formula  symmetry  system  method  remark  result
GaAs  F-43m  ordered alloy formed by replacing 1 out of every 8 Ga atoms with Al, charge-neutral Ga7AlAs8 cell with F-43m symmetry, sheared on the (111) plane in the [11-2] direction, remaining stresses relaxed to zero  HSE06 on r2SCAN geometries  on a coarse k-mesh that may miss the band edges  E_LUMO − E_HOMO at the r²SCAN σ_max (0 in case of carrier doping by the impurity) 0.00 eV
InAs  F-43m  shear plane (110), shear direction [001], remaining stresses zero  r2SCAN meta-GGA  on a k-mesh that may miss the band edges  calculated Eg at 17.5% strain in shear 0.00 eV; calculated Eg at 21% strain in shear 0.00 eV; calculated Eg at 24.5% strain in shear 0.00 eV; calculated Eg at 26.2% strain in shear 0.00 eV; calculated Eg at 27.1% strain in shear 0.00 eV; calculated Eg at 28% strain in shear 0.00 eV
TiO2  I4_1/amd  anatase structure, shear on the (011) plane along [100], all other stress components relaxed  HSE06 on r2SCAN geometries  on a coarse k-mesh that may miss the band edges  Eg at σ_max(r2SCAN) 3.67 eV
AlN  F-43m  shear plane (111), shear direction [11-2], remaining stresses zero  HSE06 on r2SCAN geometries  on a coarse k-mesh that may miss the band edges  Eg at σ_max(r2SCAN) 4.23 eV
InP  F-43m  ordered alloy formed by replacing 1 out of every 8 In atoms with B, charge-neutral In7BP8 cell with F-43m symmetry, sheared on the (111) plane in the [11-2] direction, remaining stresses relaxed to zero  HSE06 on r2SCAN geometries  on a coarse k-mesh that may miss the band edges  E_LUMO − E_HOMO at the r²SCAN σ_max (0 in case of carrier doping by the impurity) 0.48 eV